## BiInSn₄ [C2/m]
r2SCAN results
elastic constant C44: 10.7 GPa
elastic constant C55: 8.9 GPa
elastic constant C66: 9.9 GPa
elastic constant C15: -3.2 GPa
elastic constant C25: 8.1 GPa
elastic constant C35: -4.1 GPa